{"formula": "EuGe2-type BaSi2", "xc": "rSCAN", "density of states within about 0.2 eV of the Fermi level [states/eV per atom]": 0.286, "mean Fermi velocity [10⁵ m/s]": 5.816}
{"formula": "Ta2Cr3C2N3", "sg": "P3m1", "xc": "MACE-MPA-0 (machine-learned potential)", "volume [Å³ per atom]": 9.6}
{"formula": "PbTe", "sg": "P63/mmc", "case": "ε = +2% along [0001], all other strain components zero", "xc": "PBEsol", "onset of strong absorption (10 per μm) [eV]": 1.410, "reflectance at 589 nm [%]": 62.73, "refractive index at 589 nm": 4.870, "extinction coefficient at 589 nm": 4.220, "refractive index at 193 nm": 0.540, "extinction coefficient at 193 nm": 1.825, "measured": "unstrained PbTe (Fm-3m): refractive index = 5.5 (at 10600 nm, 298 K)"}
{"formula": "Mg7In", "sg": "P-6m2", "xc": "MACE-MPA-0 (machine-learned potential)", "volume [Å³ per atom]": 22.8}
{"formula": "TaV5Rh2", "sg": "P-4m2", "case": "ε_biax = -2% in the (001) plane", "xc": "r2SCAN", "volume [Å³ per atom]": 13.7}
{"formula": "Ba4Ru2SO7", "sg": "C2/m", "xc": "PET-MAD-S 1.6 (machine-learned potential)", "bulk modulus [GPa]": 93}
{"formula": "Fe6PtPdAg2", "sg": "P4mm", "xc": "HSE06", "formation energy [eV per atom]": -0.08}
{"formula": "LiVPtHg", "sg": "F-43m", "xc": "HSE12+SOC", "calculated smallest direct gap [eV]": 0.664, "hole mass (harmonic mean over directions) [m_e]": 0.351}
{"formula": "W3Co3Pt2", "sg": "Pmm2", "xc": "LDA", "density of states within about 0.2 eV of the Fermi level [states/eV per atom]": 1.184, "spin polarisation near the Fermi level [%]": -30.52, "largest spin moment on one atom [μB]": 1.433}
{"formula": "HfZr4C4N", "sg": "I4/mmm", "xc": "r2SCAN", "density of states within about 0.2 eV of the Fermi level [states/eV per atom]": 0.145}
{"formula": "Ni5GaP", "sg": "P4/mmm", "xc": "SevenNet-l3i5 (machine-learned potential)", "bulk modulus [GPa]": 189}
{"formula": "C5H9Cl4Hg2NO2", "sg": "P1", "xc": "HSE06+D3", "remark": "doubtful", "hole mass (harmonic mean over directions) [m_e]": 6.062}
{"formula": "TiMnRhGe", "sg": "F-43m", "xc": "BEEF-vdW", "lowest optical phonon at the zone centre (negative if imaginary) [cm⁻¹]": 208.8}
{"formula": "rhombohedral perovskite KNbO3", "xc": "DD-RSH-CAM", "calculated smallest direct gap [eV]": 6.031}
{"formula": "LiRuC2O6", "sg": "R-3", "xc": "PBEsol+SOC", "density of states within about 0.2 eV of the Fermi level [states/eV per atom]": 0.416, "largest spin moment on one atom [μB]": 0.743, "largest orbital moment on one atom, in size [μB]": 0.026}
{"formula": "Ti3AlC2", "sg": "P63/mmc", "case": "+1.5% shear strain between [1-100] and [0001]", "xc": "r2SCAN", "density of states within about 0.4 eV of the Fermi level [states/eV per atom]": 0.298, "energy relative to the unstrained cell [meV/atom]": 1.144, "shear stress [GPa]": 1.938}